Computed values

Compound, System, Functional, Wiberg bond index between Fe and the carboxyl O of the ligand, Wiberg bond order between iron and the ligand's amine nitrogen, Fe–hydroxido Wiberg BO, Fe–Ow Wiberg bond index (min), Largest Wiberg index between iron and any aqua ligand
[Fe(C5H8NO4)(OH)(H2O)3]⁺ cation in water, "octahedral, sextet, ligand bound by 1 amine N and 1 carboxyl O, protonated at carboxyl O; ligand, in any protonation state: L-glutamate", ωB97M-V/SMD//B3LYP-D4 with no outer waters, 0.27, 0.27, 0.62, 0.18, 0.23